DFT results

## orthorhombic Ru7IrO16 (Immm)
r2SCAN results
elongation of the crystal's equilibrium form: 1.11
flatness of the Wulff construction: 1.02
area-averaged γ of the equilibrium crystal shape (ECS): 1.477 J/m^2
energy of formation of a 5 nm nanocrystal: -1.036 eV atom⁻¹
equilibrium morphology sphericity: 0.90

## rhombohedral HgInAsSe (R3m), (01-18) slab
r2SCAN+rVV10 results
surface energy per unit area: 0.51 J/m^2